DFT results

r2SCAN predicts that LuScS₂O₆ClF in #6 has a calculated density of 3.691 g/cc, an average distance from each atom to its closest neighbor of 1.745 Å, a cell length a of 4.790 Å, a unit cell dimension b of 6.650 Å, a cell length c of 6.169 Å and a lattice angle β of the conventional cell of 95.90 deg. r2SCAN predicts that Cu3Ga in Fm-3m has a calculated density of 8.892 g/cc, an average distance from each atom to its closest neighbor of 2.509 Å, a cell length a of 5.794 Å and a mean distance between the copper site and the 8 closest atoms of 2.509 Å. r2SCAN predicts that GaSbO4 in C2/m has a calculated density of 5.703 g/cc, an average distance from each atom to its closest neighbor of 1.898 Å, a cell length a of 12.40 Å, a unit cell dimension b of 3.864 Å, a cell length c of 6.502 Å and a lattice angle β of the conventional cell of 107.2 deg. Measurements on GaSbO4 (tetragonal, P42/mnm) find a density of 6.57 g/cm³ (powder, from lattice parameters, X-ray density). r2SCAN gives Na₂Pt₂P₂SO₇ in #8 a calculated density of 4.806 g/cc, an average distance from each atom to its closest neighbor of 1.788 Å, a cell length a of 9.422 Å, a unit cell dimension b of 8.727 Å, a cell length c of 6.879 Å and a lattice angle β of the conventional cell of 128.3 deg. r2SCAN predicts that HfTiWN3 in I4mm has a calculated density of 11.83 g/cc, an average distance from each atom to its closest neighbor of 2.120 Å, a cell length a of 3.081 Å, a cell length c of 13.37 Å and a mean distance between the tungsten site and the 6 closest atoms of 2.211 Å. r2SCAN gives MgSc₂Ag in #225 a calculated density of 4.329 g/cc, an average distance from each atom to its closest neighbor of 3.024 Å, a cell length a of 6.985 Å and a mean distance between the scandium site and the 8 closest atoms of 3.024 Å. r2SCAN gives Sr₂GaSi in #38 a calculated density of 3.853 g/cc, an average distance from each atom to its closest neighbor of 2.937 Å, a cell length a of 4.229 Å, a unit cell dimension b of 4.714 Å, a cell length c of 11.80 Å and a mean distance between the gallium site and the 2 closest atoms of 2.577 Å. r2SCAN predicts that TiW₂Pt₂Al₃ in #99 has a calculated density of 12.15 g/cc, an average distance from each atom to its closest neighbor of 2.678 Å, a cell length a of 3.246 Å, a cell length c of 11.50 Å and a mean distance between the tungsten site and the 14 closest atoms of 2.871 Å. HSE06 predicts that FeSi-type ruthenium monosilicide in #198 (-1% uniaxial strain along [110]) has a calculated density of 8.389 g/cc, an average distance from each atom to its closest neighbor of 2.360 Å, a smallest first-neighbour distance of silicon of 2.355 Å, a maximum distance from Si to its first-shell neighbors of 2.922 Å and a mean ε_trans of 0.269 %. Measurements on unstrained RuSi (cubic, T^4, P213) find a density of 8.3 g/cm³. r2SCAN gives IrPdCuGa in #216 (+2% biaxial strain in the (001) plane) a calculated density of 13.14 g/cc, an average distance from each atom to its closest neighbor of 2.609 Å, a smallest first-neighbour distance of copper of 2.609 Å, a maximum distance from Cu to its first-shell neighbors of 2.609 Å and a lattice strain perpendicular to the (001) planes of -2.526 %. r2SCAN predicts that SrPbBr₂Cl₂ in #115 has a calculated density of 4.651 g/cc, an average distance from each atom to its closest neighbor of 3.031 Å, a cell length a of 5.091 Å, a cell length c of 7.239 Å, an average distance between Cl and its 4 nearest neighbours of 3.127 Å and an average distance between Br and its 4 nearest neighbours of 3.126 Å. r2SCAN gives MnFe₂Pt in #166 (remark: not the ground state) a calculated density of 10.99 g/cc, an average distance from each atom to its closest neighbor of 2.655 Å, a cell length a of 2.701 Å, a cell length c of 25.96 Å and a mean distance between the platinum site and the 12 closest atoms of 2.696 Å. r2SCAN predicts that NiRhF₆ in #148 has a calculated density of 4.870 g/cc, an average distance from each atom to its closest neighbor of 1.932 Å, a cell length a of 4.915 Å, a cell length c of 13.47 Å and a mean distance between the nickel site and the 6 closest atoms of 1.964 Å. r2SCAN gives BeHgZnSe₃ in #44 a calculated density of 6.226 g/cc, an average distance from each atom to its closest neighbor of 2.400 Å, a cell length a of 3.944 Å, a unit cell dimension b of 3.953 Å, a cell length c of 17.52 Å and a mean distance between the selenium site and the 4 closest atoms of 2.463 Å. r2SCAN predicts that Zr₆Ti₄MgAg in #139 has a calculated density of 5.862 g/cc, an average distance from each atom to its closest neighbor of 3.009 Å, a cell length a of 4.311 Å, a cell length c of 26.55 Å and a mean distance between the magnesium site and the 12 closest atoms of 3.147 Å. r2SCAN gives Cs₂La₂ZnCdSe₆ in #38 a calculated density of 4.868 g/cc, an average distance from each atom to its closest neighbor of 2.822 Å, a cell length a of 11.58 Å, a unit cell dimension b of 4.399 Å, a cell length c of 16.01 Å and an average Se-site bond length (first coordination sphere) of 2.698 Å. r2SCAN gives Ta₂NbRu₃Ni₃Cu₃ in #2 a calculated density of 11.80 g/cc, an average distance from each atom to its closest neighbor of 2.575 Å, a cell length a of 5.158 Å, a unit cell dimension b of 5.303 Å, a cell length c of 6.511 Å and an average distance between Nb and its 12 nearest neighbours of 2.659 Å. HSE06 predicts that SrCO₃ (strontium carbonate) in #12 has a calculated density of 3.584 g/cc, an average distance from each atom to its closest neighbor of 1.527 Å, a cell length a of 6.986 Å, a unit cell dimension b of 5.141 Å, a cell length c of 8.292 Å and a lattice angle β of the conventional cell of 113.3 deg. In the lab, SrCO3 (strontianite, Pnma) shows a density of 3.78 g/cm³ (given as specific gravity). r2SCAN predicts that BaPb₃SbSe₂Br in #71 has a calculated density of 6.841 g/cc, an average distance from each atom to its closest neighbor of 3.088 Å, a cell length a of 6.384 Å, a unit cell dimension b of 6.612 Å, a cell length c of 12.87 Å and an average distance between Ba and its 6 nearest neighbours of 3.272 Å. r2SCAN gives Zr₄RuCu in #123 a calculated density of 7.600 g/cc, an average distance from each atom to its closest neighbor of 2.846 Å, a cell length a of 3.252 Å, a cell length c of 10.94 Å and a mean distance between the copper site and the 8 closest atoms of 2.874 Å. rVV10 predicts that PNO₂Cl₆ in #12 has a calculated density of 2.282 g/cc, an average distance from each atom to its closest neighbor of 1.875 Å, a cell length a of 10.82 Å, a unit cell dimension b of 6.654 Å, a cell length c of 5.918 Å and a lattice angle β of the conventional cell of 98.42 deg. r2SCAN predicts that MgScCuSn in F-43m has a calculated density of 5.452 g/cc, an average distance from each atom to its closest neighbor of 2.919 Å, a cell length a of 6.742 Å and a mean distance between the copper site and the 8 closest atoms of 2.919 Å. r2SCAN gives W₈AlB₃ in #89 a calculated density of 16.31 g/cc, an average distance from each atom to its closest neighbor of 2.367 Å, a cell length a of 5.715 Å, a cell length c of 4.769 Å, an average distance between B and its 10 nearest neighbours of 2.409 Å and an average distance between Al and its 10 nearest neighbours of 2.495 Å. r²SCAN+rVV10 gives ZrSnPtS₄Se₂ in #8 a calculated density of 5.464 g/cc, an average distance from each atom to its closest neighbor of 2.496 Å, a cell length a of 13.61 Å, a unit cell dimension b of 3.667 Å, a cell length c of 8.915 Å and a lattice angle β of the conventional cell of 109.2 deg. r2SCAN gives Cu2Ag5 in C2/m a calculated density of 10.08 g/cc, an average distance from each atom to its closest neighbor of 2.727 Å, a cell length a of 8.882 Å, a unit cell dimension b of 3.976 Å, a cell length c of 6.284 Å and a lattice angle β of the conventional cell of 98.20 deg. r2SCAN gives HfRuN in #129 a calculated density of 12.95 g/cc, an average distance from each atom to its closest neighbor of 2.141 Å, a cell length a of 3.108 Å, a cell length c of 7.796 Å and an average Ru-site bond length (first coordination sphere) of 2.105 Å. r2SCAN predicts that FrTlInCl₃ in #65 has a calculated density of 4.748 g/cc, an average distance from each atom to its closest neighbor of 3.096 Å, a cell length a of 6.752 Å, a unit cell dimension b of 19.91 Å, a cell length c of 6.750 Å and an average distance between Tl and its 6 nearest neighbours of 3.320 Å. HSE06 gives Pb₂ZnSnSe₄ in #166 a calculated density of 7.290 g/cc, an average distance from each atom to its closest neighbor of 2.921 Å, a cell length a of 4.178 Å, a cell length c of 41.34 Å and a mean distance between the zinc site and the 6 closest atoms of 2.773 Å. r2SCAN predicts that Ru10SiGe in C2/m has a calculated density of 11.31 g/cc, an average distance from each atom to its closest neighbor of 2.600 Å, a cell length a of 7.519 Å, a unit cell dimension b of 7.527 Å, a cell length c of 6.055 Å and a lattice angle β of the conventional cell of 107.8 deg. r2SCAN predicts that TiSSe in #62 has a calculated density of 4.019 g/cc, an average distance from each atom to its closest neighbor of 2.460 Å, a cell length a of 11.90 Å, a unit cell dimension b of 3.510 Å, a cell length c of 6.288 Å and a mean distance between the titanium site and the 7 closest atoms of 2.649 Å. r2SCAN gives Na₂CdGeS₄ in #82 a calculated density of 2.997 g/cc, an average distance from each atom to its closest neighbor of 2.403 Å, a cell length a of 6.394 Å, a cell length c of 9.738 Å and an average Na-site bond length (first coordination sphere) of 3.202 Å. r2SCAN predicts that K₄H₃Br in #47 has a calculated density of 1.820 g/cc, an average distance from each atom to its closest neighbor of 2.895 Å, a cell length a of 4.175 Å, a unit cell dimension b of 6.162 Å, a cell length c of 8.486 Å and an average distance between K and its 6 nearest neighbours of 3.014 Å.